Task: estimate the r²SCAN result for Pt6Al7InSi (space group P1).
Answer: energy of formation -0.94 eV per atom

Q: What does HSE give for the (101) facet of tetragonal AuGaSe2 (space group I-42m, #121) (15.4-Å-thick slab)?
A: The calculated smallest direct gap is 2.334 eV.